Compound	System	Method	Remark	Lower limit of log10 of the uptake rate on Ru(0001) over that on Al2O3 (150 °C)	Upper limit of log10 of the uptake rate on Ru(0001) over that on Al2O3 (150 °C)
bare Ru(0001) surface relative to amorphous Al2O3 with 7.2 OH nm⁻²	initial uptake of bis(ethylcyclopentadienyl)ruthenium after the inhibitor aniline (100 Pa; a full layer wherever it stays), precursor partial pressure 10 Pa	transition-state theory on optB88-vdW//r²SCAN+rVV10 (no better than guessing on published processes)	r2SCAN+rVV10 missed its lab check on sticking probabilities; first steps on ideal surfaces, not a film's selectivity; one patch of a glass that a learned potential made; the limits are for a further step that takes 1 s or no time; the slab has a lower form; this approach missed its lab check on selectivity; uptake on Ru(0001) may be too high	0.0	14.1